Simulation summary

reaction AlCpI* → Al(Cp)* + I* on Al/Rh-terminated RhAl(110); harmonic transition-state theory on RPBE//rev-vdW-DF2 (remark: the barrier may be far too high, as the path may not begin at the reactant's lowest pose); log10 of the forward rate constant in s⁻¹ (200 °C) 11.7; log10 of the forward rate constant in s⁻¹ (300 °C) 12.1; log10 of the forward rate constant in s⁻¹ (400 °C) 12.4; log10 of the backward rate constant in s⁻¹ (300 °C, per site at unit coverages) 1.7
CH2CHCCH2* + O* → CH2CHCCH* + OH* step on the (211) surface of Rh; harmonic transition-state theory on optB88-vdW//rev-vdW-DF2 (remark: the same calculation in rev-vdW-DF2 missed its lab check on barriers); log10 of the forward rate constant in s⁻¹ (200 °C, per site at unit coverages) 3.4; log10 of the forward rate constant in s⁻¹ (300 °C, per site at unit coverages) 5.0; log10 of the forward rate constant in s⁻¹ (400 °C, per site at unit coverages) 6.2; log10 of the backward rate constant in s⁻¹ (300 °C, per site at unit coverages) 0.3
the reaction CCCC* → 2 C2* on Ru(0001); harmonic transition-state theory on r²SCAN+rVV10//rev-vdW-DF2 (remark: the same calculation in rev-vdW-DF2 missed its lab check on barriers; the barrier may be too low, as DFT didn't follow the whole path); log10 of the forward rate constant in s⁻¹ (200 °C) 0.0; log10 of the forward rate constant in s⁻¹ (300 °C) 2.2; log10 of the forward rate constant in s⁻¹ (400 °C) 3.8; log10 of the backward rate constant in s⁻¹ (300 °C, per site at unit coverages) -0.8
breakdown of Al(CH3)Cl2 already adsorbed on molybdenum (111) into AlCl2* and CH3*; harmonic transition-state theory on optB88-vdW//rev-vdW-DF2 (remark: the same calculation in rev-vdW-DF2 missed its lab check on barriers); log10 of the forward rate constant in s⁻¹ (200 °C) 6.4; log10 of the forward rate constant in s⁻¹ (300 °C) 7.5; log10 of the forward rate constant in s⁻¹ (400 °C) 8.2; log10 of the backward rate constant in s⁻¹ (300 °C, per site at unit coverages) 8.2; log10 of the reaction probability per collision from the gas (300 °C) 0.0
elementary step TiF4* + AlH3* → AlH3F* + TiF3* on the Al-terminated (110) surface of γ-TiAl; harmonic transition-state theory on RPBE//rev-vdW-DF2; log10 of the forward rate constant in s⁻¹ (200 °C, per site at unit coverages) 6.6; log10 of the forward rate constant in s⁻¹ (300 °C, per site at unit coverages) 7.8; log10 of the forward rate constant in s⁻¹ (400 °C, per site at unit coverages) 8.6
the reaction Ti(NH3)F2* → Ti(NH3)F* + F* on N/Ti-terminated TiN(100); harmonic transition-state theory on rev-vdW-DF2 (remark: this method missed its lab check on barriers); log10 of the forward rate constant in s⁻¹ (200 °C) -1.8; log10 of the forward rate constant in s⁻¹ (300 °C) 0.7; log10 of the forward rate constant in s⁻¹ (400 °C) 2.5; log10 of the backward rate constant in s⁻¹ (300 °C, per site at unit coverages) 12.1
dissociation of adsorbed SiHI2 into SiI2* and H* on Si-terminated CoSi2(111); harmonic transition-state theory on RPBE//rev-vdW-DF2; log10 of the forward rate constant in s⁻¹ (200 °C) 10.1; log10 of the forward rate constant in s⁻¹ (300 °C) 10.6; log10 of the forward rate constant in s⁻¹ (400 °C) 10.9; log10 of the backward rate constant in s⁻¹ (300 °C, per site at unit coverages) 8.1
CH2NCH* dissociation to CH2N* + CH* on Si-terminated WSi2(112) (tetragonal phase); harmonic transition-state theory on RPBE//rev-vdW-DF2 (remark: the barrier may be too low, as DFT didn't follow the whole path); log10 of the forward rate constant in s⁻¹ (200 °C) -4.9; log10 of the forward rate constant in s⁻¹ (300 °C) -1.8; log10 of the forward rate constant in s⁻¹ (400 °C) 0.4
elementary step IrCl(CO)3* + * → Ir(CO)3* + Cl* on Ir(111); harmonic transition-state theory on optB88-vdW//rev-vdW-DF2 (remark: the same calculation in rev-vdW-DF2 missed its lab check on barriers; it probably has a faster way to split); log10 of the forward rate constant in s⁻¹ (200 °C) 11.1; log10 of the forward rate constant in s⁻¹ (300 °C) 11.3; log10 of the forward rate constant in s⁻¹ (400 °C) 11.5; log10 of the backward rate constant in s⁻¹ (300 °C, per site at unit coverages) 9.6; log10 of the reaction probability per collision from the gas (300 °C) 0.0
CH3C(CH2)(CH3)N(a) → CH3C(CH2)CH3(a) + N(a) on the Si-terminated (112) face of the tetragonal polymorph of MoSi2; harmonic transition-state theory on r²SCAN+rVV10//rev-vdW-DF2 (remark: the same calculation in rev-vdW-DF2 missed its lab check on barriers; the surface itself rearranges); log10 of the forward rate constant in s⁻¹ (200 °C) 5.2; log10 of the forward rate constant in s⁻¹ (300 °C) 6.8; log10 of the forward rate constant in s⁻¹ (400 °C) 7.9; log10 of the backward rate constant in s⁻¹ (300 °C, per site at unit coverages) 7.4
surface reaction SiHOCH3(a) → SiOCH3(a) + H(a) on the Si termination of HfSi(210) (unit cell axes b < c < a); harmonic transition-state theory on RPBE//rev-vdW-DF2; log10 of the forward rate constant in s⁻¹ (200 °C) 7.9; log10 of the forward rate constant in s⁻¹ (300 °C) 8.9; log10 of the forward rate constant in s⁻¹ (400 °C) 9.6; log10 of the backward rate constant in s⁻¹ (300 °C, per site at unit coverages) 11.5
Al(CH3CH(CH3)O)(CH3)* → Al(CH3CH(CH3)O)* + CH3* on the Al-terminated Al3Ti(110) surface; harmonic transition-state theory on rev-vdW-DF2 (remark: this method missed its lab check on barriers); log10 of the forward rate constant in s⁻¹ (200 °C) 3.3; log10 of the forward rate constant in s⁻¹ (300 °C) 5.0; log10 of the forward rate constant in s⁻¹ (400 °C) 6.2; log10 of the backward rate constant in s⁻¹ (300 °C, per site at unit coverages) 12.3